Simulation summary

* WHfMgO6 (P42nm): DFT (r2SCAN) closest W–O contact distance 1.91 Å, closest Hf–O contact distance 2.06 Å, closest Mg–O contact distance 2.08 Å
* MgHf3Zn4 (Pmmm): DFT (r2SCAN) g(EF) 0.51 per eV per atom
* MgCd3Br8 (R-3m): r²SCAN+rVV10 Bader partial charge averaged over Mg sites 1.71 e, Bader partial charge averaged over Cd sites 1.08 e, Bader partial charge averaged over Br sites -0.62 e
* IrLa2Ge2 (C2/m): DFT (r2SCAN) g(EF) 0.65 per eV per atom
* Ir2CaAs2 (P3221): DFT (r2SCAN) n-type DOS effective mass 2.3 mₑ, effective DOS Nc (T = 300 K) 8.9e+19 cm⁻³, energy difference between the first and second conduction bands 0.01 eV, mh 0.92 mₑ, effective hole mass for density of states calculations 3.0 mₑ, VB effective density of states at 300 K 1.3e+20 cm⁻³
* SnPdCu2 (Pmmn): DFT (r2SCAN) Pd NQCC (absolute value) 51.3 MHz, highest ν_NQR(Pd) 15.1 MHz, Vzz(Sn) 3.72 ×10²¹ V/m², quadrupole asymmetry parameter for tin 0.57
* GaNi2 (P-3m1): DFT (r2SCAN) bare Drude plasma energy 4.70 eV, minimum Drude plasma frequency over polarization directions 3.62 eV, lowest plasmon excitation energy 14.93 eV, plasmonic quality factor −ε1/ε2 at 633 nm 0.48, opaque-surface solar absorptance α_sol 38 %, daylight transmission at 10 nm thickness 34 %
* Ni4Mg8La (I4/mmm): DFT (r2SCAN) spectral extent of optical hyperbolicity 0.00 eV, mean ε2 over 800–2500 nm (interband only, no Drude term) 47
* Rh3Al (I4/mmm): DFT (r2SCAN) interband part of Im ε(ω) at a photon energy of 3 eV 22, interband part of Im ε(ω) at a photon energy of 5 eV 5.6
* CoK2P4O12 (Cc): r²SCAN+U bulk modulus B 40 GPa
* C4H12N14O2 (P21/c): r²SCAN+rVV10 number of 2p electrons per carbon atom in filled states 1.9, C 2p-band center vs. VBM (occupied states) -6.34 eV, number of 1s electrons per hydrogen atom in filled states 0.5, H 1s-band center vs. VBM (occupied states) -8.11 eV, number of 2p electrons per oxygen atom in filled states 4.6, O 2p-band center vs. VBM (occupied states) -3.01 eV
* Au6PtSc2 (C2/m): DFT (r2SCAN) interband part of Im ε(ω) at a photon energy of 3 eV 14, interband part of Im ε(ω) at a photon energy of 5 eV 8.1